DFT results

With r2SCAN+rVV10, we obtain for YBi<sub>2</sub>SbTe<sub>6</sub> (space group Pm) a theoretical density of 6.70 g/cc, a ΔE vs. competing phases of 17 meV/atom and a cohesive energy of the solid of 3.30 eV/atom.
With r2SCAN+rVV10, we obtain for ZnIn<sub>2</sub>SnO<sub>6</sub> (space group P-3m1) a theoretical density of 7.12 g/cc, a ΔE vs. competing phases of 207 meV/atom and a cohesive energy of the solid of 4.42 eV/atom.